## LaAgMgSe$_3$ in C2/m
r2SCAN+rVV10 results
magnetic moment per atom: 0.00 μ_B/atom

## Rh$_3$F$_4$ in R3
DFT (r2SCAN) results
remark: the magnetic order is undecided
magnetic moment per atom: 0.11 μ_B/atom

## Ti$_3$Mn$_3$GeSi$_2$ in P-62m
DFT (PBEsol) results
theoretical density: 6.23 g cm⁻³
energy above the convex hull of competing phases: 55 meV per atom
N(E$_F$): 0.33 per eV per atom

## Pd$_3$Se$_4$ in Fd-3m
DFT (r2SCAN) results
theoretical density: 7.19 g cm⁻³
energy above the convex hull of competing phases: 36 meV per atom
cohesion energy: 3.53 eV atom⁻¹
N(E$_F$): 0.46 per eV per atom

## BaSm2Mn2Sb4 in I-42d
DFT (r2SCAN) results
theoretical density: 6.36 g cm⁻³
energy above the convex hull of competing phases: 273 meV per atom

## HgV2O6 in Pbcn
DFT (r2SCAN) results
compression modulus: 125 GPa

## BaFe2(PO4)2 in P1
r2SCAN+U results
ΔE$_f$: -2.53 eV atom⁻¹

## NiZrSnO$_6$ in Pca2$_1$
r2SCAN+U+rVV10 results
theoretical density: 6.33 g cm⁻³
energy above the convex hull of competing phases: 143 meV per atom

## MoSbS$_4$ in P1
r2SCAN+rVV10 results
magnetic moment per atom: 0.00 μ_B/atom

## PtRuO4 in I41md
LAK results
theoretical density: 9.00 g cm⁻³

## CuCoInO$_4$ in P2$_1$/c
r2SCAN+U results
largest atom-resolved magnetic moment: 2.79 μ_B
net magnetization: 0.00 T
ferromagnetic stabilization energy relative to the lowest competing magnetic order: -70 meV per magnetic atom

## CaZr$_2$S$_3$ in P6$_3$/mmc
DFT (r2SCAN) results
theoretical density: 4.64 g cm⁻³
energy above the convex hull of competing phases: 95 meV per atom
cohesion energy: 5.67 eV atom⁻¹
N(E$_F$): 0.05 per eV per atom

## AlSn$_2$Se$_5$F in Cm
r2SCAN+rVV10 results
ΔE$_f$: -1.00 eV atom⁻¹

## Fe$_9$Si$_3$O$_{16}$ in R3m
DFT (r2SCAN) results
ΔE$_f$: -1.93 eV atom⁻¹

## V$_2$O$_3$ in Pna2$_1$
r2SCAN+U results
G-modulus: 68 GPa
modulus of elasticity in tension: 182 GPa
lab value: V2O3 (α-Al2O3 type (trigonal), R-3c): shear modulus 81.2 GPa (single crystal, 298 K, Hill average, ultrasonic pulse)

## W$_2$Ge in Cmcm
DFT (r2SCAN) results
mean atomic volume: 16.8 Å³ per atom